{"compound": "interstitial O near the interface of SiO2 on Si(001)", "system": "1.3 Å into the Si from interface 1, bonded to 2 Si at charge 0", "method": "r2SCAN meta-GGA", "remark": "one site in one model; shallow levels aren't counted; the defect moves or rebonds away from this site", "q for all E_F within the Si band gap [e]": 0.00}
{"compound": "Ca-substituted polar orthorhombic Hf0.25Zr0.75O2 with Ca on 6.25% of cation sites and 3.12% of the O sites vacant to compensate it", "system": "zero pressure, one Zr23Hf7Ca2O62 SQS", "method": "HSE06 hybrid DFT", "remark": "not checked against measurements", "cell parameter a [Å]": 5.270, "b lattice parameter [Å]": 5.057, "lattice parameter c [Å]": 5.118}
{"compound": "short-circuited WSi2(110)/wurtzite AlN(0001)/WSi2(110) capacitor", "system": "8 cation planes thick, tetragonal WSi2 strained to fit the film, abrupt single-domain model, polarized from bottom to top, with one N vacancy in the outermost layer at the top interface, one per 75 Å², neutral cell, planes counted from the interface that the polarization points away from", "method": "r2SCAN+rVV10", "remark": "not checked against measurements; an electrode reconstructed", "DOS at the Fermi level in cation layer 1 [per eV per cation]": 0.0069, "DOS at the Fermi level in cation layer 2 [per eV per cation]": 0.00051, "DOS at the Fermi level in cation layer 3 [per eV per cation]": 5.3e-05, "DOS at the Fermi level in cation layer 4 [per eV per cation]": 2.2e-05, "DOS at the Fermi level in cation layer 5 [per eV per cation]": 9.8e-05, "DOS at the Fermi level in cation layer 6 [per eV per cation]": 0.0011}
{"compound": "amorphous Ga-Zn oxide (Ga:Zn = 1:1)", "system": "O vacancy holding one H (charge 0; as H on metal; the missing O was bonded to 2 Ga and 2 Zn; nearest metals Zn at 1.8 Å, Ga at 2.1 Å, Zn at 2.6 Å, Ga at 2.8 Å and Zn at 3.1 Å)", "method": "r2SCAN meta-GGA", "remark": "not checked against measurements; a learned potential made the glass; it may ionize in a larger cell; this form is never the stable one in HSE06", "overall ESR hyperfine broadening from In, Ga and H nuclei (standard deviation σ) [mT]": 97.0, "standard deviation of the complete electron paramagnetic resonance line shape from hyperfine coupling to all indium, gallium and hydrogen nuclei but the single largest contributor [mT]": 7.3, "participation ratio (PR) of the spin density as a fraction of a roughly 160-atom cell": 0.045}
{"compound": "hydroxylated (101) surface of α-cristobalite SiO2 with 4.9 single silanol groups nm⁻²", "system": "etch step (*O)3SiF + HF(g) + HF(g) → (*O)2SiF2 + *OH + HF(g) (HF breaking the Si-O back bond, with a second HF as the proton's relay), lateral cell area of 1.63 nm²", "method": "transition-state theory on rev-vdW-DF2//r2SCAN+rVV10", "remark": "r2SCAN+rVV10 missed its lab check on barriers", "log10 of the kinetic constant in s⁻¹ for the adsorbed molecule passing over the barrier at 25 °C": -11.3, "log10 of the kinetic constant in s⁻¹ for the adsorbed molecule passing over the barrier at 250 °C": -1.3, "log10 of the kinetic constant in s⁻¹ for the adsorbed molecule passing over the barrier at 600 °C": 3.9}
{"compound": "amorphous-phase ZrO2", "system": "one triplet O2 molecule, at one cell's bottleneck, in a ring of 5 Zr and 5 O atoms, centred 1.09 Å from the nearest atom of the undisturbed glass, closest contact O to O 2.15 Å", "method": "r2SCAN+rVV10", "remark": "not checked against measurements; a learned potential made the glass; bonds of the glass change; the search can miss sites where the gas takes an electron or reacts; for the intact gas, which may also react with the glass; the gas is partly an ion, which semilocal DFT favours; some of the gas's spin passes to the glass; one of the path's saddles is unconfirmed, so the barrier may be too low; a lower path may be missing", "activation energy for permeation, from the gas phase to the top of the easiest path through the glass [eV]": 5.07, "diffusion energy barrier ΔE_diff (top of the easiest pathway through the glass, with the lowest-energy site as zero) [eV]": 4.48, "ΔE_ZPE for the barrier to permeation [eV]": 0.05}
{"compound": "MgO (magnesium oxide)", "space_group": "Fm-3m, No. 225", "system": "Al-vacancy pair (Al_Mg–Va_Mg), charge +1, spin 1, about C2v symmetry, nucleus: Mg with 6 O at 2.04 to 2.15 Å, 2.15 Å from the atom with the most spin, mean of 4 alike", "method": "r2SCAN on HSE06 geometries", "²⁵Mg nuclear quadrupole coupling constant [MHz]": 2.25, "local spin population from Voronoi analysis [electrons]": -0.005}
{"compound": "V_O filled by one H in amorphous In-Y-O, In:Y = 5:1", "system": "averaged over sites, Fermi level at E_C, chemical potentials from ½O2 and ½H2", "method": "r2SCAN meta-GGA", "remark": "a learned potential made the glass; not checked against measurements; some of its traps are shallow in r2SCAN, and may ionise in a larger cell", "E_f (q = -1) [eV]": 5.03}
{"compound": "gaseous Cu(OH)(dmap)", "system": "name: (1-dimethylamino-2-propoxo)(hydroxo)copper", "method": "G0W0@ωB97X-D3(BJ)//ωB97X-D3(BJ)", "remark": "not checked against measurements", "E_B of occupied level 7 (numbered from the HOMO, degenerate levels grouped) [eV]": 10.4, "E_B of occupied level 8 (numbered from the HOMO, degenerate levels grouped) [eV]": 10.8, "E_B of occupied level 9 (numbered from the HOMO, degenerate levels grouped) [eV]": 10.9, "E_B of occupied level 10 (numbered from the HOMO, degenerate levels grouped) [eV]": 11.7, "E_B of occupied level 11 (numbered from the HOMO, degenerate levels grouped) [eV]": 11.7, "E_B of occupied level 12 (numbered from the HOMO, degenerate levels grouped) [eV]": 11.8}
{"compound": "AlH2(Me-amd) adsorbed on Al-terminated RuAl(100)", "system": "Me-amd: N,N'-dimethylacetamidinate", "method": "detailed balance with unit sticking on optB88-vdW//rev-vdW-DF2", "remark": "the same calculation in rev-vdW-DF2 missed its lab check on binding energies", "log10 of the thermal desorption rate constant k_des in s⁻¹ at 300 °C": -1.4, "log10 of the thermal desorption rate constant k_des in s⁻¹ at 400 °C": 1.7}
{"compound": "gallium zinc oxide (amorphous, 2 Ga per 1 Zn)", "system": "O atom (bonded to 3 Ga and 1 Zn at 1.91 to 2.10 Å), sample 3, generated by quenching, no defect introduced", "method": "HSE06 on r2SCAN geometries", "remark": "such values missed their lab check; a learned potential made the glass; the sign means little, as η is near 1", "¹⁷O quadrupolar coupling constant C_Q [MHz]": 2.81}
{"compound": "reaction Ir(EtCp)(chd)* → Ir(cyclo[CH2CHCHCHCHCH])(EtCp)* + H* on Ir(211) precovered with 7.7 NH per nm²", "system": "1.82 nm² cell, chd: 1,3-cyclohexadiene", "method": "r2SCAN+rVV10//rev-vdW-DF2", "remark": "the same calculation in rev-vdW-DF2 missed its lab check on clean surfaces' barriers; it binds differently on the clean surface; the clean surface's value is doubtful", "coverage-induced shift of the transition-state energy from its clean-surface value, both relative to the gas phase [eV]": 3.59}
{"compound": "gallium zinc oxide (amorphous, 1 Ga per 2 Zn)", "system": "H atom (neighbours Ga at 1.70 Å (which has 3 O), Zn at 1.74 Å (2 O); nearest O at 2.56 and 2.90 Å) at an O vacancy holding one H (charge 0; as H on metal; the missing O was bonded to 2 Ga and 1 Zn; nearest metals Zn at 1.6 Å, Ga at 1.9 Å, Ga at 2.1 Å, Zn at 3.1 Å and Zn at 3.5 Å)", "method": "r2SCAN meta-GGA", "remark": "not checked against measurements; a learned potential made the glass; this form is never the stable one in HSE06", "isotropic hyperfine coupling a_iso(¹H) [MHz]": 107, "¹H hyperfine interaction along the principal axis of weakest coupling [MHz]": 102, "intermediate-magnitude principal value of the ¹H hyperfine tensor [MHz]": 104, "A_max(¹H) (hyperfine principal value of largest magnitude) [MHz]": 114}
{"compound": "the reaction CH3OH* → CH2OH* + H* on Al-terminated D023-ZrAl3(110)", "method": "harmonic transition-state theory on optB88-vdW//rev-vdW-DF2", "remark": "the same calculation in rev-vdW-DF2 missed its lab check on barriers", "log10 k_fwd (s⁻¹) at 200 °C": -3.7, "log10 k_fwd (s⁻¹) at 300 °C": -0.9, "log10 k_fwd (s⁻¹) at 400 °C": 1.1, "log10 of the site-normalized backward rate constant in s⁻¹ at unit coverages, 300 °C": -2.5, "log10 of the probability of reaction per surface impingement from the gas at 300 °C": -10.4}
{"compound": "organosilicate glass (SiCOH) with one methyl group to three Si (modelled as Si30C10O55H30)", "system": "reaction Si-CH3 + H2S → Si-SH + CH4 of one molecule with one Si-CH3 bond, at one 1.84 Å bond picked as typical, with the attacked Si bonded to 3 O and 1 C, and the leaving C to 3 H and 1 Si at angles of 110°, 111° and 111° to the bond", "method": "PBE0-D3(BJ) on r2SCAN+rVV10 geometries", "remark": "the glass is a bond-switching model; the saddle has a second imaginary mode", "computed transition-state band gap at Γ [eV]": 5.90}
{"compound": "the reactant complex of the gas-phase protolysis ZnCl2 + (CH3)2NNH2 → Zn(CH3N(CH3)NH)Cl + HCl", "system": "singlet", "method": "ωB97X-D3(BJ)", "entropy with respect to the infinitely separated reactants (298 K, 1 bar) [J/(mol K)]": -146.4, "net charge of the first reactant fragment from Hirshfeld population analysis [e]": -0.22}
{"compound": "NH2 on unpassivated InAs(110)", "system": "coverage 0.64 × 10¹⁴ cm⁻², molecular state", "method": "r2SCAN+rVV10", "q_ads (Bader, net) [e]": -0.53, "change in vacuum level on adsorption [eV]": -0.22, "absolute value of the Hirshfeld magnetic moment on the adsorbate [Bohr magnetons]": 0.00}
{"compound": "Al_Si–H complex near the interface between SiO2 and the polar faces of 4H-SiC", "system": "5.9 Å from the SiO2/4H-SiC(0001) Si-face interface (interface 1), on the 4H-SiC side", "method": "HSE06 hybrid DFT", "remark": "one site in one model; not checked against measurements", "dissociation energy to interstitial H 7.0 Å inside the 4H-SiC, Fermi level at the top of the 4H-SiC valence band [eV]": 0.55, "binding energy of H (positive for bound) referenced to the H interstitial 7.0 Å deep in 4H-SiC, E_F at midgap of 4H-SiC [eV]": 1.10, "hydrogen binding energy (> 0 if bound) relative to the interstitial 7.0 Å within 4H-SiC, E_F at the CBM of 4H-SiC [eV]": -1.58}
{"compound": "one copper adatom on a 1×1 commensurate nickel overlayer two atomic layers thick on Ru(0001)", "method": "DFT (PBEsol)", "remark": "not checked against measurements; the search for paths was incomplete; the adatom is metastable, as it's lower once it enters or rearranges the surface; a saddle lies slightly off the traced path; it's partly embedded in the top layer; the added element's arrangement is assumed", "E_exch, barrier for swapping with a top-layer atom [eV]": 0.161}
{"compound": "clean gold (111) surface", "system": "ordered monolayer of the amine C4H11N (R-NH2 → RNH2*, R = butyl), coverage 5.49 molecules nm⁻², 2 per surface cell", "method": "rev-vdW-DF2", "remark": "this kind of calculation missed its lab check; such changes were mostly too negative; without the herringbone reconstruction; not every molecule is bonded to the surface", "coating-induced work function change [eV]": -2.21}
{"compound": "GaN", "space_group": "P63mc", "system": "interstitial N at the perfect basal screw dislocation, Burgers vector 1/3⟨11-20⟩, line along ⟨11-20⟩, core structure: shuffle set, in the middle of a six-membered ring, one defect per 12.7 Å of line", "method": "HSE06 on r2SCAN geometries", "remark": "not checked against measurements", "+2/+1 charge-state transition energy in the bulk crystal, away from the dislocation, referenced to the bulk valence band edge [eV]": 0.32, "+1/0 charge-state transition energy in the bulk crystal, away from the dislocation, referenced to the bulk valence band edge [eV]": 2.00, "0/-1 charge-state transition energy in the bulk crystal, away from the dislocation, referenced to the bulk valence band edge [eV]": 2.60}
{"compound": "reaction Ni(tmeda)Cl2* → Ni(tmeda)Cl* + Cl* on Al/Ni-terminated NiAl(110) precovered with 3.0 CH3CH(CH2)CH3 per nm²", "system": "1.64 nm² cell, tmeda: tetramethylethylenediamine", "method": "optB88-vdW//rev-vdW-DF2", "remark": "the same calculation in rev-vdW-DF2 missed its lab check on clean surfaces' barriers; the barrier may be far too high, as the path may not begin at the reactant's lowest pose", "forward activation barrier from the adsorbed reactant [eV]": 0.58, "coverage-induced shift of the transition-state energy from its clean-surface value, both relative to the gas phase [eV]": 0.49}
{"compound": "O-decorated •Si≡Si_3 center in the near-interface region of a HfSiO4/Si(001) stack", "system": "0.6 Å into the silicon from its lower (001) interface with HfSiO4 (interface 2)", "method": "HISS", "remark": "one site in one model; the site was built around H, so may be tight; a lower structure may be missing; the defect moves or rebonds away from this site; not checked against measurements", "energy gain on capture of a free O atom (positive if bound) without change of the charge state 0 [eV]": 4.38}
{"compound": "fivefold-coordinated site on the α-AlF3 (01-12) surface", "system": "reaction Al* + 3 F* + 3 Hdmae(g) → Al vacancy + Al(dmae)3(g) + 3 HF(g) (dmae = 2-dimethylaminoethoxide) at a top Al atom (originally bonded to 5 F), lateral cell area of 1.92 nm²", "method": "RPBE//r2SCAN+rVV10", "remark": "r2SCAN+rVV10 missed its lab check on which materials etch", "ΔE_rxn per atom removed (overall reaction) [eV]": 4.19}